First-principles data

With ωB97M-V without VV10//ωB97X-D3(BJ), we obtain for gaseous VBr3 (name: vanadium tribromide) an electric dipole moment of 0.43 D.